r²SCAN + SOC + Boltzmann transport gives Ni2AuSn4 in R-3m (remark: the same calculation in r2SCAN missed its lab check) an electron mean free path at 295 K, as ρλ over the phonon-limited resistivity (along a) of 13.0 nm, an electron mean free path at 295 K, as ρλ over the phonon-limited resistivity (along c) of 12.2 nm, a current-weighted electron mean free path at 295 K (along a) of 14.0 nm and a current-weighted electron mean free path at 295 K (along c) of 13.9 nm.

r²SCAN + SOC + Boltzmann transport gives AlLuSi in No. 63 (remark: the same calculation in r2SCAN missed its lab check) an electron mean free path at 295 K, as ρλ over the phonon-limited resistivity (along a) of 11.9 nm, an electron mean free path at 295 K, as ρλ over the phonon-limited resistivity (along b) of 11.6 nm, an electron mean free path at 295 K, as ρλ over the phonon-limited resistivity (along c) of 15.3 nm, a current-weighted electron mean free path at 295 K (along a) of 13.5 nm, a current-weighted electron mean free path at 295 K (along b) of 12.2 nm and a current-weighted electron mean free path at 295 K (along c) of 17.6 nm.